Simulation summary

Ba2O(SeO4) (P21/c) / r2SCAN / cell volume per atom: 18.8 Å³/atom
K4CS4 (P-43m), no spin / HSEsol / cell volume per atom: 26.1 Å³/atom
In24RuAs7Se24 (P1) / r2SCAN+rVV10 / cell volume per atom: 28.3 Å³/atom
In27BiP26 (F-43m) / r2SCAN+rVV10 / cell volume per atom: 25.9 Å³/atom